{"formula": "wurtzite AlN", "sg": "No. 186", "case": "Sc on the Al site neighboring interstitial N, charge -3, atom: N with 5 Al at 1.91 to 2.03 Å, 1 Sc at 2.12 Å and 3 N at 2.28 to 2.33 Å, part of the defect", "xc": "r2SCAN ΔSCF", "remark": "such values missed their lab check", "N 1s binding energy shift with respect to the pristine bulk [eV]": -3.90, "initial-state contribution to the N 1s core-level shift relative to the perfect crystal [eV]": -3.68, "ΔEB(N 1s) due to final-state effects (vs. the pristine host) [eV]": -0.22}
{"formula": "a-SiO2 (4.1 OH/nm²)", "case": "N atom (bonded to O and Si of the surface; accepting an H bond from O) of adsorbed atomic N, θ = 0.69 nm⁻²", "xc": "PBEsol ΔSCF on r2SCAN+rVV10 geometries", "remark": "not checked against measurements; one small patch, and a learned potential made the glass; the surface is metastable, as it has a lower form; a bond of the surface opens; less sure, as electrons probably drifted into a level that the hole pulls down; about the mean of a spin-split line", "N 1s chemical shift referenced to the nitrogen atom bonded to 3 H in the free NH3 molecule [eV]": 0.07}
{"formula": "Si3N4 on the polar planes of Al0.25Ga0.75N", "case": "N atom (bonded to 2 Si at 1.68 to 1.71 Å and 1 Ga at 1.91 Å; 2.7 Å from the defect's centre; 1.1 Å into the amorphous Si3N4 from the interface at the metal face (0001) of Al0.25Ga0.75N) at an N dangling bond (backed by two Si and one Al) (charge -1; 1.1 Å into the amorphous Si3N4 from the interface at the metal face (0001) of Al0.25Ga0.75N) in a stack", "xc": "PBEsol ΔSCF on HSE06 geometries", "remark": "atoms' shifts narrowly missed their lab check; one small model of the interface", "N 1s CLS vs. the same atom with the defect absent [eV]": -0.71, "N 1s binding-energy shift excluding final-state screening, vs. the same atom with no defect [eV]": -0.70, "ΔEB^final(N 1s), screening term only, vs. the same atom without the defect [eV]": -0.01}
{"formula": "amorphous HfO2 with 6.7 OH per nm²", "case": "N atom (in C6H19AlN3; bonded to H, 2 C and Al; donating an H bond to O) of reacted Al(NMe2)3 (turned into C6H19AlN3 (with H from the slab, on Hf and O)), coverage 0.84 per nm²", "xc": "HSE06 ΔSCF on r2SCAN+rVV10 geometries", "remark": "not checked against measurements; one small patch, and a learned potential made the glass; other products may be lower", "binding-energy shift of the N 1s photoelectron peak relative to N attached to 2 C and one Al in gaseous tris(dimethylamino)alane [eV]": 1.98}
{"formula": "Si3N4 on the polar faces of GaN", "case": "N atom (bonded to 4 Si at 1.75 to 1.93 Å; 2.1 Å from the defect's centre; 4.2 Å into the amorphous Si3N4 from the interface at the N face (000-1) of GaN) at an N vacancy (charge +1; 4.0 Å into the amorphous Si3N4 from the interface at the N face (000-1) of GaN) in a stack", "xc": "PBEsol ΔSCF on HSE06 geometries", "remark": "atoms' shifts narrowly missed their lab check; one small model of the interface", "N 1s CLS vs. the same atom with the defect absent [eV]": 1.75, "N 1s binding-energy shift excluding final-state screening, vs. the same atom with no defect [eV]": 2.09, "ΔEB^final(N 1s), screening term only, vs. the same atom without the defect [eV]": -0.34}
{"formula": "hydroxylated monoclinic ZrO2(-111), with 4.5 bridging OH per nm²", "case": "N atom (bonded to 3 C; one of 2 alike) of intact adsorbed 1,3-dimethylimidazol-2-ylidene, coverage 0.75 per nm²", "xc": "HSE06 ΔSCF on r2SCAN+rVV10 geometries", "remark": "not checked against measurements; a bond of the surface opens", "N 1s CLS relative to N with 3 C neighbors in the gaseous NHC IMe [eV]": 0.01}
{"formula": "Si3N4 capped with SiO2", "case": "N atom (bonded to 3 Si at 1.70 to 1.71 Å; 3.3 Å from the defect's centre; 5.6 Å into the amorphous Si3N4 from the other interface) at a Si dangling bond (backed by three N) (charge -1; 6.9 Å into the amorphous Si3N4 from the interface) in a stack", "xc": "PBEsol ΔSCF on HSE06 geometries", "remark": "atoms' shifts narrowly missed their lab check; one small model of the interface", "N 1s XPS peak shift toward higher binding energy from the average position inside the amorphous Si3N4 before the defect is introduced [eV]": -0.72, "nitrogen 1s chemical shift excluding final-state screening, referred to the average photoemission line inside the amorphous Si3N4 film without the defect [eV]": -0.84, "final-state shift ΔEFS(N 1s) vs. the mean line inside a-Si3N4 without the defect [eV]": 0.12}
{"formula": "Si3N4 on (001) silicon", "case": "N atom (bonded to 1 H at 1.01 Å and 2 Si at 1.72 to 1.74 Å; bonded to the added H; 4.5 Å into the amorphous Si3N4 from the interface) at interstitial H (charge +1; 4.2 Å into the amorphous Si3N4 from the interface) in a stack", "xc": "HSE06 ΔSCF", "remark": "atoms' shifts narrowly missed their lab check; one small model of the interface", "N 1s CLS vs. the same atom with the defect absent [eV]": 0.61}
{"formula": "pristine copper (111) substrate", "case": "N atom (in C2H5N; bonded to 2 C, and to Cu of the surface) of the adsorbed product of the step NMe2* → MeN=CH2* + H* (earlier: NMe2 is adsorbed alone), θ = 1.14 nm⁻²", "xc": "r2SCAN ΔSCF on r2SCAN+rVV10 geometries", "remark": "not checked against measurements; the product may have lower forms", "core-level N 1s binding-energy shift (relative to N bonded to H and 2 C in gaseous HNMe2, after adding the adsorbate-free surface's work function) [eV]": -0.91, "initial-state part of the N 1s shift (relative to N bonded to H and 2 C in gaseous HNMe2, after adding the adsorbate-free surface's work function) [eV]": 3.05, "final-state (screening) part of the N 1s shift (relative to N bonded to H and 2 C in gaseous HNMe2, after adding the adsorbate-free surface's work function) [eV]": -3.96}
{"formula": "pristine iridium (111) substrate", "case": "N atom (bonded to C and W, and to Ir of the surface) of intact adsorbed W(NtBu)2(NMe2)2, θ = 0.63 nm⁻²", "xc": "r2SCAN ΔSCF on r2SCAN+rVV10 geometries", "remark": "not checked against measurements", "core-level N 1s binding-energy shift (relative to N bonded to C and W in gaseous W(NtBu)2(NMe2)2, after adding the adsorbate-free surface's work function) [eV]": 0.94, "initial-state part of the N 1s shift (relative to N bonded to C and W in gaseous W(NtBu)2(NMe2)2, after adding the adsorbate-free surface's work function) [eV]": 3.17, "final-state (screening) part of the N 1s shift (relative to N bonded to C and W in gaseous W(NtBu)2(NMe2)2, after adding the adsorbate-free surface's work function) [eV]": -2.23}
{"formula": "pristine tungsten (110) substrate", "case": "N atom (bonded to 2 C and Si) of intact adsorbed SiH3(NiPr2), θ = 0.88 nm⁻²", "xc": "PBEsol ΔSCF on r2SCAN+rVV10 geometries", "remark": "not checked against measurements; partly dissociated, with a bond stretched by over 18%; at best metastable, as a reacted form is lower", "vacuum-referenced N 1s BE shift (adsorbate-free substrate's work function added) from the gas-phase SiH3(NiPr2) value for N with bonds to 2 C and Si [eV]": -0.71}
{"formula": "amorphous InGaZnO4 with 6.9 OH per nm²", "case": "N atom (in C11H24N3Zr; bonded to 2 C and Zr) of reacted ZrCp(NMe2)3 (turned into C11H24N3Zr (with H from the slab, on Ga and O)), coverage 0.86 per nm²", "xc": "r2SCAN ΔSCF on r2SCAN+rVV10 geometries", "remark": "not checked against measurements; one small patch, and a learned potential made the glass; the surface is metastable, as it has a lower form; other products may be lower", "N 1s core-level shift (CLS) vs. gas-phase CpZr(NMe2)3 N bonded to 2 C and Zr, mean of 3 alike atoms [eV]": 0.58, "initial-state part of the N 1s shift (relative to N bonded to 2 C and Zr in gaseous ZrCp(NMe2)3, a mean over 3 such atoms) [eV]": 1.46, "final-state (screening) part of the N 1s shift (relative to N bonded to 2 C and Zr in gaseous ZrCp(NMe2)3, a mean over 3 such atoms) [eV]": -0.88}
{"formula": "hydroxylated anatase TiO2(001) surface (4.7 terminal OH/nm²)", "case": "N atom (in C9H24N3Ti; bonded to 2 C and Ti; one of 3 alike) of the adsorbed product of the step O-H* + Ti(NEtMe)4 → O-Ti(NEtMe)3* + HNEtMe, θ = 0.78 nm⁻²", "xc": "PBEsol ΔSCF on r2SCAN+rVV10 geometries", "remark": "not checked against measurements; the real surface's full reconstruction is left out; the product may have lower forms", "core-level N 1s binding-energy shift (relative to N bonded to 2 C and Ti in gaseous Ti(NEtMe)4) [eV]": 0.19}
{"formula": "α-GaN", "case": "Be on the Ga site neighboring an interstitial Li atom, charge 0, atom: N with 1 Be at 1.70 Å and 3 Ga at 1.94 to 1.95 Å, 1.7 Å from the defect", "xc": "HSE06 ΔSCF on r2SCAN geometries", "remark": "such values missed their lab check", "N 1s binding energy shift with respect to the pristine bulk [eV]": -0.35}
{"formula": "Si0.5Ge0.5(100)-p(2×2) (clean, asymmetric-dimer model)", "case": "N atom (bonded to 2 H and N) of intact adsorbed N2H4, θ = 0.82 nm⁻²", "xc": "r2SCAN ΔSCF on r2SCAN+rVV10 geometries", "remark": "not checked against measurements; one random arrangement of the alloy; less sure, as electrons probably drifted into a level that the hole pulls down", "N 1s binding energy minus that of N bonded to 2 H and N in gaseous N2H4 [eV]": -0.51, "final-state contribution to the N 1s core-level shift relative to N bonded to 2 H and N in gas-phase N2H4 [eV]": -2.63}
{"formula": "SiO2 on the polar planes of GaN", "case": "N atom (bonded to 1 Si at 1.69 Å and 3 Ga at 1.98 to 2.04 Å; bonded to the added Si; 1.5 Å into the GaN from the interface at the Ga face (0001) of GaN) at a Ga dangling bond (backed by three N) with Si in place of the Ga (charge +2; 1.3 Å into the GaN from the interface at the Ga face (0001) of GaN) in a stack", "xc": "r2SCAN ΔSCF on HSE06 geometries", "remark": "atoms' shifts narrowly missed their lab check; one small model of the interface", "ΔBE(N 1s) vs. the interior average of defect-free GaN [eV]": 1.44}
{"formula": "β-Si3N4", "sg": "P63/m", "case": "Hf on Si's site next to interstitial O, charge 0, atom: N with 1 O at 1.49 Å, 2 Si at 1.76 Å and 1 Hf at 2.15 Å, 1.5 Å from the defect", "xc": "r2SCAN ΔSCF", "remark": "such values missed their lab check", "ΔEB(N 1s) relative to the same site in the perfect lattice [eV]": 1.95, "ΔEB(N 1s) relative to the perfect-crystal N site average [eV]": 2.05, "N 1s BE shift due to initial-state effects, relative to the same lattice site in the pristine bulk [eV]": 2.07, "final-state contribution to the N 1s core-level shift relative to the same site in the perfect crystal [eV]": -0.12}